Calculated properties

Within HSE06, ZrTiPt2Pd4 (space group P4/mmm, no. 123) is found to have a calculated energy gap of 0.0 eV.
Within HISS, the (10-10) face of Y3IrPd2Al3 (space group P-62m, no. 189) (d_slab = 18.1 Å) is found to have a calculated energy gap of 0.0 eV.